DFT results

Compound, Symmetry, Case, Functional, Remark, Result
α-cristobalite SiO2(101) with 4.9 NH2 per nm², -, "reaction BuSH → SBu* + H* (by S-H scission, opening one of the surface's Si-O bonds; BuSH = butanethiol), 1.63 nm² cell, gas at 10 Pa", transition-state theory on ωB97M-V//r2SCAN+rVV10, "r2SCAN+rVV10 missed its lab check on sticking probabilities; the slab has a lower form; the surface is metastable, as it has a lower form; with estimated vibrations", log10 of the rate constant from the adsorbed state in s⁻¹ at 250 °C -8.9
gaseous PbCl2, -, -, PBE0-D3(BJ), -, "d_Pb-Cl (central atom-ligand bond) 2.454 Å; q(Pb) of the central atom, IAO 0.83 e; net atomic charge of the central lead atom by Bader partitioning 1.17 e"
the reaction CH3C(CH2)O* + O* → CH3C(CH)O* + OH* on Mo(110), -, -, harmonic transition-state theory on rev-vdW-DF2, this method missed its lab check on barriers, "lg(k_f/s⁻¹) at 200 °C, site-normalised, unit coverages -0.3; lg(k_f/s⁻¹) at 300 °C, site-normalised, unit coverages 2.0; lg(k_f/s⁻¹) at 400 °C, site-normalised, unit coverages 3.7; log10 of the reverse rate constant in s⁻¹ at 300 °C, per site at unit coverages 7.6"
wurtzite aluminum nitride, P63mc, "H hopping between interstitial positions, path: the lowest for long-range travel within one plane, charge +1", r²SCAN, a rival form or path lies close; not checked against measurements, "E_m(ΔV/V_0 = -1.5%, hydrostatic strain) 0.801 eV; E_m(ΔV/V_0 = +1.5%, hydrostatic strain) 0.949 eV; activation energy for migration under -2% biaxial strain in the (001) plane 0.634 eV; activation energy for migration under +2% biaxial strain in the (001) plane 1.084 eV; minimum hopping barrier among orientations at ε = -1% under uniaxial stress σ ∥ [100] 0.768 eV; minimum hopping barrier among orientations at ε = +1% under uniaxial stress σ ∥ [100] 0.883 eV"